Crystal	Symmetry	Functional	Total magnetic moment per atom [μ_B/atom]
IrNi3Y2Ge4	P-4m2	DFT-r2SCAN	0.00